Simulation summary

Q: What does r2SCAN + T-matrix and Boltzmann transport give for a nickel interstitial in alpha-Ga2O3 (R-3c) (charge +2, 2 unpaired electrons, no free-carrier scattering, 1e20 defects/cm³, averaged over directions) (remark: this method missed its lab check on dopants that give free carriers; the defect's scattering is probably a little low; leaves out scattering by the defect's spin or reorientation)?
A: The phonon heat conductivity at a temperature of 200 K is 20.6 W/mK, the phonon heat conductivity at a temperature of 400 K is 10.1 W/mK and the phonon heat conductivity at a temperature of 600 K is 6.90 W/mK.

Q: What does HSE06 on r2SCAN+rVV10 geometries give for 2H-MoTe2 (P63/mmc) with As on 6.25% of the Te sites (1.6×10²¹ cm⁻³) (bulk layered crystal, periodic array of neutral dopants, at the undoped r2SCAN+rVV10 lattice, no spin-orbit coupling) (remark: not checked against measurements; its carriers are neither clearly free nor bound; the valence band edge is ill-defined)?
A: The theoretical mean energy of the in-gap impurity band above the valence band maximum is 0.16 eV, the theoretical minimum energy E_min of the impurity-derived gap states (vs. VBM) is -0.04 eV, the theoretical high-energy edge of the impurity band in the forbidden gap, measured from the top of the valence band is 0.61 eV, the filling fraction of the dopant-induced band in the gap is 50 %, the As character of the in-gap impurity band is 11 % and the in-gap IB weight on the NN atoms of As is 46 %.

Q: What does r2SCAN-D4/SMD//B3LYP-D4 give for Ge–O bond cleavage in Ge(OGeH3)2(OH)-OGeH3 (a cluster model of GeO2) by HF in aqueous solution (3 further explicit waters, etchant at 1 mol/L, associative path) (remark: this method missed its lab check)?
A: The relative Gibbs energy of TS3 (Ge-O scission, 25 °C, separated reactants = 0) is 27.7 kJ/mol and the ΔG of the product complex vs. separated reactants (25 °C) is 19.7 kJ/mol.

Task: estimate the r2SCAN+rVV10 result for a Pca2_1 HfO2(001) ferroelectric capacitor with Si-terminated WSi2(001) electrodes under short-circuit boundary conditions (8 cation planes thick, tetragonal WSi2 strained to fit the film, abrupt single-domain model, polarization counted from cubic fluorite, polarized from bottom to top, with one O moved from the film's outermost layer into the electrode at the bottom interface, one per 52 Å², neutral cell, planes counted from the interface that the polarization points away from) (remark: not checked against measurements).
Answer: Fermi-level-referenced band shift from the defect at cation plane 1 -0.17 eV, Fermi-level-referenced band shift from the defect at cation plane 2 -0.18 eV, Fermi-level-referenced band shift from the defect at cation plane 3 -0.16 eV, Fermi-level-referenced band shift from the defect at cation plane 4 -0.13 eV, Fermi-level-referenced band shift from the defect at cation plane 5 -0.10 eV and Fermi-level-referenced band shift from the defect at cation plane 6 -0.06 eV

Task: estimate the optB86b-vdW on r2SCAN geometries result for palladium replacing niobium in Nb2N (P-31m) (remark: not checked against measurements).
Answer: heat of solution of palladium (references: bulk Pd and bulk Nb) 2.32 eV

Task: estimate the HSE06 hybrid DFT result for copper replacing aluminum in ordered In0.25Al0.75As (P-43m) (an ordered alloy) (remark: this method missed its lab check on levels).
Answer: luminescence band width at 300 K for capture of an electron by the defect with charge -1 0.22 eV

Task: estimate the r2SCAN meta-GGA result for silver replacing gallium in CuAu-I ordered In0.5Ga0.5As (net spin 1 μB at charge -1 and 0 μB at charge -2) (remark: one charge would lose its carrier to a band).
Answer: configuration-coordinate difference ΔQ between the q = -1 and q = -2 equilibrium geometries 2.04 amu^½ Å and maximum atomic displacement between charge states -1 and -2 0.07 Å

Q: What does HSE06 hybrid DFT give for O-vacancy defect near the interface between GeO2 and Ge(001) (0.4 Å into the amorphous GeO2 from interface 1, at a site bonded to 2 Ge) (remark: one site in one model)?
A: The net magnetic moment (spin only) in charge state -1 is 1 μB, the nearest Ge–Ge spacing across the vacancy for q = -1 is 3.21 Å and the maximum Hirshfeld spin moment on a single atom (Ge), charge state -1 is 0.26 μB.

Q: What does r2SCAN ΔSCF on r2SCAN+rVV10 geometries give for a C atom (bonded to H and 2 C, and to Ir of the surface; one of 3 alike) of intact adsorbed pyridine on bare Ir(111) slab (coverage 0.98 per nm²) (remark: not checked against measurements)?
A: The core-level C 1s binding-energy shift (relative to C bonded to H and 2 C in gaseous pyridine, a mean over 3 such atoms, after adding the adsorbate-free surface's work function) is -1.02 eV, the initial-state part of the C 1s shift (relative to C bonded to H and 2 C in gaseous pyridine, a mean over 3 such atoms, after adding the adsorbate-free surface's work function) is 1.94 eV and the final-state (screening) part of the C 1s shift (relative to C bonded to H and 2 C in gaseous pyridine, a mean over 3 such atoms, after adding the adsorbate-free surface's work function) is -2.96 eV.

Task: estimate the HSE06 (relaxed in HSE06) result for F_O in amorphous In-Ga-Zn-O (In:Ga:Zn = 2:1:1) (at an O site originally bonded to Ga at 1.87 Å, In at 2.05 Å, In at 2.14 Å) (remark: a learned potential made the glass; not checked against measurements; one site in one model).
Answer: Fermi level, counted upwards from the conduction band minimum, at which the ion takes two electrons and parts into a neutral O vacancy and a distant ion (charge +1) 0.51 eV

Task: estimate the DFT-LDA result for polar orthorhombic (Pca21) Hf0.5Zr0.5O2 with Er on 6.25% of the cation sites and compensating vacancies on 1.56% of the O sites ((001) film at +2% biaxial strain, one quasi-random Hf15Zr15Er2O63 cell) (remark: not checked against measurements; 4f levels left out).
Answer: theoretical band-gap energy (counting any defect levels) 3.34 eV

Q: What does LAK on r2SCAN geometries give for a Zn atom (bonded to 4 O; 2.92 Å from the defect) at an O vacancy with one H 3.5 Å away (charge -1; as H on metal; the missing O was bonded to 3 In and 1 Zn; the metals nearest to the vacant site are In at 1.9 Å, In at 2.2 Å, In at 2.2 Å, In at 2.4 Å and Zn at 2.9 Å) in amorphous In-Ga-Zn oxide (In:Ga:Zn = 4:2:3) (remark: such values missed their lab check; a learned potential made the glass; it may ionize in a larger cell; metals trap two of the electrons, and in HSE06 such forms are almost never as stable as charge +1)?
A: The ⁶⁷Zn quadrupolar coupling constant C_Q is 18.0 MHz.